Computed values

Task: estimate the MACE-MPA-0 (machine-learned potential) result for AuPSn2O6 (space group Pmm2, #25).
Answer: V/N 13.5 Å³ per atom